Simulation summary

Al2SnO4 (space group #146) | hybrid DFT (HSE06) | calculated electronic band gap: 4.81 eV
Zn2InNbO6 (space group #146) | r²SCAN+rVV10 | calculated electronic band gap: 3.48 eV
Na2BaMg(PO4)2 (space group P-3) | DFT (r2SCAN) | calculated electronic band gap: 6.06 eV
K3WP3 (space group #64) | r²SCAN+rVV10 | calculated electronic band gap: 0.00 eV
Nd3Cu4Si4 (space group #71) | DFT (r2SCAN) (remark: 4f levels left out) | calculated electronic band gap: 0.00 eV
Tl2WSe4 (space group #21) | hybrid DFT (HSE06) | calculated electronic band gap: 1.31 eV
TlMgCl3 (space group #63), ISPIN = 1 | r²SCAN+rVV10 | calculated electronic band gap: 3.82 eV
TlZnF3 (space group Pm-3m) | hybrid DFT (HSE06) | calculated electronic band gap: 5.06 eV